DFT results

When Au₂NiSn in P4/mmm is calculated with DFT-PBEsol, the density is 14.46 g/cm³, the mean distance to the nearest neighbour is 2.809 Å, the lattice constant a is 3.973 Å, the lattice constant c is 4.158 Å and the mean distance from the Au site to its 12 nearest neighbours is 2.853 Å.

When Tl2SnSeTe in P21/m is calculated with DFT-r2SCAN, the density is 7.029 g/cm³, the mean distance to the nearest neighbour is 2.906 Å, the lattice constant a is 9.077 Å, the lattice constant b is 4.460 Å, the lattice constant c is 9.567 Å and the β of the conventional cell is 116.4 °.

When InGaO₃ in P6₁ is calculated with DFT-r2SCAN, the density is 4.869 g/cm³, the mean distance to the nearest neighbour is 1.887 Å, the lattice constant a is 6.008 Å, the lattice constant c is 15.22 Å and the mean distance from the O site to its 3 nearest neighbours is 2.009 Å.

When B₄NPSb₂ in R3m is calculated with DFT-r2SCAN, the density is 5.030 g/cm³, the mean distance to the nearest neighbour is 1.930 Å, the lattice constant a is 3.401 Å, the lattice constant c is 32.79 Å and the mean distance from the B site to its first shell of neighbours is 2.061 Å.

When mercury(II) oxide in P6₃mc is calculated with DFT-PBEsol, the density is 10.48 g/cm³, the mean distance to the nearest neighbour is 2.229 Å, the lattice constant a is 3.827 Å, the lattice constant c is 5.409 Å and the shortest distance from Hg to another atom is 2.229 Å. In the lab, HgO (montroydite, orthorhombic, Pnma) shows a density of 11.1 g/cm³ (277 K).

When La₂Sn₂O₅Se₂ in I4/mmm is calculated with DFT-r2SCAN, the density is 6.127 g/cm³, the mean distance to the nearest neighbour is 2.306 Å, the lattice constant a is 4.061 Å, the lattice constant c is 24.76 Å and the mean distance from the Sn site to its 5 nearest neighbours is 2.065 Å.

When TiNbRh₂Cu in Ama2 is calculated with DFT-r2SCAN, the density is 8.753 g/cm³, the mean distance to the nearest neighbour is 2.560 Å, the lattice constant a is 5.961 Å, the lattice constant b is 10.22 Å, the lattice constant c is 10.22 Å and the mean distance from the Rh site to its first shell of neighbours is 2.710 Å.

We ran DFT-HSE06 on Na2Sb2SeS3 in R-3m and found that its density is 4.110 g/cm³, its mean distance to the nearest neighbour is 2.808 Å, its lattice constant a is 7.969 Å and its lattice constant c is 20.48 Å.

We ran rev-vdW-DF2 on NbMo₂Se₄Te₂ in P3m1 and found that its density is 6.839 g/cm³, its mean distance to the nearest neighbour is 2.628 Å, its lattice constant a is 3.423 Å, its lattice constant c is 20.48 Å and its mean distance from the Nb site to its 6 nearest neighbours is 2.602 Å.

We ran DFT-r2SCAN on ordered Ta₀.₂₅Nb₀.₇₅C in Pm-3m and found that its density is 9.393 g/cm³, its mean distance to the nearest neighbour is 2.239 Å, its lattice constant a is 4.477 Å and its mean distance from the Nb site to its 6 nearest neighbours is 2.239 Å.

We ran DFT-r2SCAN on Sr4Ir4Ga2SiGe in I4mm and found that its density is 8.094 g/cm³, its mean distance to the nearest neighbour is 2.690 Å, its lattice constant a is 6.042 Å, its lattice constant c is 15.28 Å and its mean distance from the Sr site to its first shell of neighbours is 3.277 Å.

When Mn2Al in P-62m is calculated with DFT-PBEsol, the density is 6.389 g/cm³, the mean distance to the nearest neighbour is 2.461 Å, the lattice constant a is 7.012 Å, the lattice constant c is 2.506 Å and the mean distance from the Al site to its 9 nearest neighbours is 2.510 Å.

When Sc₃Ag₃VTe₈ in R-3m is calculated with DFT-PBEsol, the density is 6.449 g/cm³, the mean distance to the nearest neighbour is 2.842 Å, the lattice constant a is 7.978 Å, the lattice constant c is 21.44 Å and the mean distance from the Te site to its first shell of neighbours is 2.896 Å.

When MoMnFeZn in F-43m (-3% biaxial strain in the (001) plane) is calculated with DFT-PBEsol, the density is 9.479 g/cm³, the mean distance to the nearest neighbour is 2.495 Å, the shortest distance from Mn to its first shell of neighbours is 2.495 Å, the longest distance from Mn to its first shell of neighbours is 2.495 Å and the strain normal to the (001) plane is 4.445 %.

We ran DFT-r2SCAN on hafnium mononitride in P6₃/mmc (started as NiAs type) and found that its density is 13.26 g/cm³, its mean distance to the nearest neighbour is 2.297 Å, its lattice constant a is 3.153 Å, its lattice constant c is 5.602 Å and its shortest distance from Hf to another atom is 2.297 Å. When HfN (NaCl type, Fm-3m) is measured, the density is 13.8 g/cm³ (X-ray density).

We ran DFT-r2SCAN on Sr₂AuCd₃ in Imm2 and found that its density is 6.883 g/cm³, its mean distance to the nearest neighbour is 3.038 Å, its lattice constant a is 4.929 Å, its lattice constant b is 8.156 Å, its lattice constant c is 8.514 Å and its mean distance from the Cd site to its 3 nearest neighbours is 2.849 Å.

When HfCoPdIn in P-43m is calculated with DFT-PBEsol, the density is 11.97 g/cm³, the mean distance to the nearest neighbour is 2.702 Å and the lattice constant a is 6.337 Å.

When MgVN2 in R-3m (spins alternating (11-20) planes) is calculated with DFT-PBEsol, the density is 4.761 g/cm³ and the mean distance to the nearest neighbour is 2.054 Å.

When IrCoNiSi6 in Imm2 is calculated with DFT-r2SCAN, the density is 6.540 g/cm³, the mean distance to the nearest neighbour is 2.319 Å, the lattice constant a is 3.825 Å, the lattice constant b is 5.525 Å, the lattice constant c is 11.50 Å and the mean distance from the Ir site to its 8 nearest neighbours is 2.442 Å.

When Cr₂CuN in Pmmn is calculated with DFT-PBEsol, the density is 7.610 g/cm³, the mean distance to the nearest neighbour is 2.041 Å, the lattice constant a is 2.653 Å, the lattice constant b is 3.811 Å, the lattice constant c is 7.837 Å and the mean distance from the Cu site to its 12 nearest neighbours is 2.615 Å.

We ran DFT-PBEsol on Zr₄FeCu₃ in Pmmm and found that its density is 7.720 g/cm³, its mean distance to the nearest neighbour is 2.722 Å, its lattice constant a is 3.159 Å, its lattice constant b is 4.579 Å, its lattice constant c is 9.093 Å and its mean distance from the Zr site to its first shell of neighbours is 2.923 Å.

We ran DFT-r2SCAN on K₂TaBr₆ in Fm-3m and found that its density is 4.268 g/cm³, its mean distance to the nearest neighbour is 2.814 Å, its lattice constant a is 10.47 Å and its mean distance from the Br site to its first shell of neighbours is 2.560 Å.

We ran DFT-HSE06 on Cs₂PtBi₂ in Cmcm and found that its density is 6.858 g/cm³, its mean distance to the nearest neighbour is 3.120 Å, its lattice constant a is 7.846 Å, its lattice constant b is 15.09 Å, its lattice constant c is 7.188 Å and its mean distance from the Pt site to its 4 nearest neighbours is 2.749 Å.

When Li4Cl2IBr in I-4 is calculated with DFT-HSE06, the density is 2.598 g/cm³, the mean distance to the nearest neighbour is 2.454 Å, the lattice constant a is 5.822 Å, the lattice constant c is 11.52 Å and the mean distance from the Li site to its 4 nearest neighbours is 2.520 Å.